Computed values

With r2SCAN meta-GGA, we obtain for FeMn3B16 in #10 a largest atomic moment of 0.70 μB, a magnetisation of 0.05 T, a size of the spin polarisation at Fermi level of 18 % and a lead of parallel spins over the best other order of -13 meV per magnetic atom. Calculations on Sn2FeGe in #164 with r2SCAN meta-GGA (remark: the magnetic order is undecided) yield a largest atomic moment of 2.31 μB, a magnetisation of 0.00 T, a size of the spin polarisation at Fermi level of 0.00 % and a lead of parallel spins over the best other order of -13 meV per magnetic atom. With r²SCAN+U+rVV10, we obtain for TiPdO2 in #6 (remark: the magnetic order is undecided) a largest atomic moment of 0.44 μB, a magnetisation of 0.08 T, a size of the spin polarisation at Fermi level of 41 % and a lead of parallel spins over the best other order of 0.0 meV per magnetic atom. Calculations on Os2MnO6 in #60 with r²SCAN+U yield a largest atomic moment of 3.84 μB, a magnetisation of 0.00 T and a lead of parallel spins over the best other order of -104 meV per magnetic atom. Calculations on Mo2MgN4 in #51 with r2SCAN meta-GGA (remark: the magnetic order is undecided) yield a largest atomic moment of 0.15 μB, a magnetisation of 0.12 T, a size of the spin polarisation at Fermi level of 25 % and a lead of parallel spins over the best other order of 3 meV per magnetic atom. Calculations on Ni3CoGe2 in #164 with r2SCAN meta-GGA yield a largest atomic moment of 1.50 μB, a magnetisation of 0.00 T, a size of the spin polarisation at Fermi level of 0.00 % and a lead of parallel spins over the best other order of -13 meV per magnetic atom. Calculations on Cu3Be2O5 in P42/mmc with HSE06 hybrid DFT yield a largest atomic moment of 0.70 μB, a magnetisation of 0.00 T and a lead of parallel spins over the best other order of -9 meV per magnetic atom. Calculations on FeScTaO5 in P21/c with r²SCAN+U yield a largest atomic moment of 3.37 μB and a lead of parallel spins over the best other order of -1 meV per magnetic atom. Calculations on LaNbF7 in P-1 with r²SCAN+rVV10 yield a largest atomic moment of 0.49 μB, a magnetisation of 0.00 T and a lead of parallel spins over the best other order of -1 meV per magnetic atom. With r²SCAN+U, we obtain for MnBa2F7 in #4 (remark: the magnetic order is undecided) a largest atomic moment of 3.26 μB, a magnetisation of 0.29 T and a lead of parallel spins over the best other order of 0.0 meV per magnetic atom. Calculations on Fe5AlH4 in P-3m1 with r2SCAN meta-GGA yield a largest atomic moment of 2.44 μB, a magnetisation of 0.00 T, a size of the spin polarisation at Fermi level of 0.00 % and a lead of parallel spins over the best other order of -25 meV per magnetic atom. With r2SCAN meta-GGA, we obtain for Mn4Zn5Ga in P4/m a largest atomic moment of 3.67 μB, a magnetisation of 0.00 T, a size of the spin polarisation at Fermi level of 0.00 % and a lead of parallel spins over the best other order of -5.1 meV per magnetic atom. With r²SCAN+rVV10, we obtain for Mo6CoTe6 in #12 (remark: the magnetic order is undecided) a largest atomic moment of 1.84 μB, a magnetisation of 0.07 T, a size of the spin polarisation at Fermi level of 8 % and a lead of parallel spins over the best other order of 2 meV per magnetic atom. Calculations on Re(NH3)2O(OH)2·2H2O in P-1 with HSE06+D3 (remark: the magnetic order is undecided) yield a largest atomic moment of 1.22 μB, a magnetisation of 0.07 T and a lead of parallel spins over the best other order of 0.0 meV per magnetic atom. With r2SCAN meta-GGA, we obtain for CuAl3O6 in Cm a largest atomic moment of 1.06 μB, a magnetisation of 0.00 T and a lead of parallel spins over the best other order of -4 meV per magnetic atom. With r2SCAN meta-GGA, we obtain for Mn8Si in Cmcm a largest atomic moment of 3.63 μB, a magnetisation of 0.31 T and a size of the spin polarisation at Fermi level of 49 %. With r²SCAN+U+rVV10, we obtain for CoCuBi2O6 in #1 a largest atomic moment of 0.99 μB, a magnetisation of 0.00 T and a lead of parallel spins over the best other order of -7 meV per magnetic atom. Calculations on Ga2Ni2O5 in #3 with r²SCAN+U yield a largest atomic moment of 1.68 μB, a magnetisation of 0.00 T and a lead of parallel spins over the best other order of -69 meV per magnetic atom. Calculations on Sn2FeZr in #115 with r2SCAN meta-GGA (remark: the magnetic order is undecided) yield a largest atomic moment of 2.85 μB, a magnetisation of 0.38 T, a size of the spin polarisation at Fermi level of 33 % and a lead of parallel spins over the best other order of 0.0 meV per magnetic atom. With r²SCANh, we obtain for WCrO4 in #12 a largest atomic moment of 2.40 μB, a magnetisation of 0.00 T and a lead of parallel spins over the best other order of -26 meV per magnetic atom. With r2SCAN meta-GGA, we obtain for HfFeRh2 in Fm-3m (remark: the magnetic order is undecided) a largest atomic moment of 3.39 μB, a magnetisation of 0.76 T, a size of the spin polarisation at Fermi level of 71 % and a lead of parallel spins over the best other order of 2 meV per magnetic atom. With r²SCAN+U, we obtain for RuInNiLaO6 in #5 a largest atomic moment of 1.67 μB, a magnetisation of 0.00 T and a lead of parallel spins over the best other order of -14 meV per magnetic atom. With r2SCAN meta-GGA, we obtain for ReMnGe2 in P21 a largest atomic moment of 3.33 μB, a magnetisation of 0.00 T, a size of the spin polarisation at Fermi level of 0.00 % and a lead of parallel spins over the best other order of -28 meV per magnetic atom. Calculations on ZrPdCoO6 in #149 with r2SCAN meta-GGA yield a largest atomic moment of 0.75 μB, a magnetisation of 0.00 T and a lead of parallel spins over the best other order of -9 meV per magnetic atom.